Simulation summary

* rhombohedral Cu₁₇In₂ (R3̄m): r²SCAN bulk modulus B 133 GPa
* orthorhombic ordered CuTe₀.₇₅S₀.₂₅ (Pmn2₁): r2SCAN+rVV10 bulk modulus B 68 GPa
* monoclinic Y₂O₂(O₂) (C2/m): r²SCAN bulk modulus B 149 GPa
* rhombohedral YNb₂Fe₉ (R3̄m): r²SCAN bulk modulus B 150 GPa
* Ir6Sn5B2 (P-62m): r²SCAN bulk modulus B 193 GPa
* orthorhombic MnCo₆Al₅ (Cmmm): r²SCAN bulk modulus B 179 GPa
* Mn4Al3 (C2/m): r²SCAN bulk modulus B 74 GPa
* tetragonal MgAl₂ (I4₁/amd): r²SCAN bulk modulus B 69 GPa
* orthorhombic CsLuCdTe₃ (Cmcm): r²SCAN bulk modulus B 20 GPa
* Mg2GeO4 (Fd-3m): r²SCAN bulk modulus B 177 GPa [lab value: bulk modulus = 179 GPa (spinel, single crystal, 298 K, adiabatic)]
* rhombohedral ordered Hf₀.₅Ti₀.₅N (R3̄m): r²SCAN bulk modulus B 274 GPa
* SrScSi4N7 (P63mc): r²SCAN bulk modulus B 197 GPa